DFT results

scalar-relativistic ωB97M-V predicts that the isolated neutral Co–Ta diatomic system (lowest-energy state found, with respect to the isolated atoms) (remark: not checked against measurements; lacks spin-orbit coupling, which matters here) has an interatomic potential energy U(r) at r = 1.6 Å of 2.912 eV, an interatomic potential energy U(r) at r = 1.8 Å of 0.167 eV and an interatomic potential energy U(r) at r = 2 Å of -0.697 eV.

scalar-relativistic MP2 gives the isolated neutral H–Re diatomic system (lowest-energy state found, with respect to the isolated atoms) (remark: not checked against measurements) an interatomic potential energy U(r) at r = 0.3 Å of 503.0 eV, an interatomic potential energy U(r) at r = 0.35 Å of 345.9 eV and an interatomic potential energy U(r) at r = 0.4 Å of 245.7 eV.

scalar-relativistic MP2 gives the isolated neutral Rb–Pd diatomic system (lowest-energy state found, with respect to the isolated atoms) (remark: not checked against measurements) an interatomic potential energy U(r) at r = 1.6 Å of 10.82 eV, an interatomic potential energy U(r) at r = 1.8 Å of 3.203 eV, an interatomic potential energy U(r) at r = 2 Å of 0.325 eV, an interatomic potential energy U(r) at r = 2.2 Å of -0.627 eV and an interatomic potential energy U(r) at r = 2.4 Å of -0.937 eV.

scalar-relativistic PBE0 gives the isolated neutral Cd–Te diatomic system (lowest-energy state found, with respect to the isolated atoms) (remark: not checked against measurements) an interatomic potential energy U(r) at r = 0.35 Å of 9251.3 eV, an interatomic potential energy U(r) at r = 0.4 Å of 6434.0 eV, an interatomic potential energy U(r) at r = 0.45 Å of 4674.7 eV, an interatomic potential energy U(r) at r = 0.5 Å of 3477.4 eV, an interatomic potential energy U(r) at r = 0.6 Å of 1975.5 eV and an interatomic potential energy U(r) at r = 0.7 Å of 1147.7 eV.

scalar-relativistic ωB97M-V predicts that an isolated pair of neutral Sr and I atoms (lowest electronic state found, relative to the separate atoms) (remark: not checked against measurements) has an interatomic potential energy U(r) at r = 0.35 Å of 7993.7 eV, an interatomic potential energy U(r) at r = 0.4 Å of 5494.5 eV, an interatomic potential energy U(r) at r = 0.45 Å of 3916.0 eV, an interatomic potential energy U(r) at r = 0.5 Å of 2898.9 eV, an interatomic potential energy U(r) at r = 0.6 Å of 1692.2 eV and an interatomic potential energy U(r) at r = 0.7 Å of 1012.3 eV.

scalar-relativistic LDA gives the isolated neutral Nb–Pd diatomic system (lowest-energy state found, with respect to the isolated atoms) (remark: not checked against measurements) an interatomic potential energy U(r) at r = 1.3 Å of 41.06 eV, an interatomic potential energy U(r) at r = 1.4 Å of 23.43 eV, an interatomic potential energy U(r) at r = 1.5 Å of 12.42 eV, an interatomic potential energy U(r) at r = 1.6 Å of 5.602 eV, an interatomic potential energy U(r) at r = 1.8 Å of -1.088 eV and an interatomic potential energy U(r) at r = 2 Å of -3.384 eV.

scalar-relativistic Hartree-Fock gives an isolated pair of neutral As and Pb atoms (lowest electronic state found, relative to the separate atoms) (remark: not checked against measurements; lacks spin-orbit coupling, which matters here) an interatomic potential energy U(r) at r = 1.1 Å of 148.0 eV, an interatomic potential energy U(r) at r = 1.2 Å of 95.28 eV, an interatomic potential energy U(r) at r = 1.3 Å of 62.23 eV, an interatomic potential energy U(r) at r = 1.4 Å of 40.98 eV, an interatomic potential energy U(r) at r = 1.5 Å of 27.02 eV and an interatomic potential energy U(r) at r = 1.6 Å of 17.70 eV.

scalar-relativistic ωB97M-V gives the isolated neutral H–He diatomic system (lowest-energy state found, with respect to the isolated atoms) (remark: not checked against measurements) an interatomic potential energy U(r) at r = 0.07 Å of 308.4 eV, an interatomic potential energy U(r) at r = 0.1 Å of 187.8 eV, an interatomic potential energy U(r) at r = 0.15 Å of 100.1 eV, an interatomic potential energy U(r) at r = 0.2 Å of 60.26 eV, an interatomic potential energy U(r) at r = 0.25 Å of 39.04 eV and an interatomic potential energy U(r) at r = 0.35 Å of 19.20 eV.

scalar-relativistic LDA gives an isolated pair of neutral Al and Xe atoms (lowest electronic state found, relative to the separate atoms) (remark: not checked against measurements) an interatomic potential energy U(r) at r = 2 Å of 4.146 eV, an interatomic potential energy U(r) at r = 2.2 Å of 1.962 eV, an interatomic potential energy U(r) at r = 2.4 Å of 0.849 eV, an interatomic potential energy U(r) at r = 2.6 Å of 0.283 eV, an interatomic potential energy U(r) at r = 2.8 Å of 0.005 eV and an interatomic potential energy U(r) at r = 3 Å of -0.119 eV.

scalar-relativistic r²SCAN gives the isolated neutral Li–Bi diatomic system (lowest-energy state found, with respect to the isolated atoms) (remark: not checked against measurements) an interatomic potential energy U(r) at r = 0.125 Å of 10164.4 eV, an interatomic potential energy U(r) at r = 0.15 Å of 7210.3 eV, an interatomic potential energy U(r) at r = 0.2 Å of 4024.4 eV, an interatomic potential energy U(r) at r = 0.25 Å of 2505.6 eV, an interatomic potential energy U(r) at r = 0.3 Å of 1666.6 eV and an interatomic potential energy U(r) at r = 0.35 Å of 1148.6 eV.

scalar-relativistic Hartree-Fock gives the isolated neutral Li–Mg diatomic system (lowest-energy state found, with respect to the isolated atoms) (remark: not checked against measurements) an interatomic potential energy U(r) at r = 1.2 Å of 9.340 eV, an interatomic potential energy U(r) at r = 1.3 Å of 7.409 eV, an interatomic potential energy U(r) at r = 1.4 Å of 5.968 eV, an interatomic potential energy U(r) at r = 1.5 Å of 4.838 eV, an interatomic potential energy U(r) at r = 1.6 Å of 3.928 eV and an interatomic potential energy U(r) at r = 1.8 Å of 2.587 eV.

scalar-relativistic PBE0 gives an isolated pair of neutral Mg and Ru atoms (lowest electronic state found, relative to the separate atoms) (remark: not checked against measurements) an interatomic potential energy U(r) at r = 0.2 Å of 9735.4 eV, an interatomic potential energy U(r) at r = 0.25 Å of 5974.8 eV, an interatomic potential energy U(r) at r = 0.3 Å of 3898.1 eV, an interatomic potential energy U(r) at r = 0.35 Å of 2688.8 eV, an interatomic potential energy U(r) at r = 0.4 Å of 1934.3 eV and an interatomic potential energy U(r) at r = 0.45 Å of 1408.0 eV.